compound, symmetry, system, method, energy relative to the unstrained cell [meV/atom], "uniaxial stress, positive in tension [GPa]"
In3Al2As5, R3m, "+4.5% uniaxial strain along [0001], other dimensions held", DFT-PBEsol, 18.23, 4.844